First-principles data

We ran RPBE on Te diffusion in bulk fcc Ag (remark: the same calculation in r2SCAN missed its lab check) and found that its substitutional tellurium energy relative to the most stable tellurium state there is 0.00 eV and its energy of the Te_Ag–V_Ag pair relative to the most stable Te state there is 0.41 eV.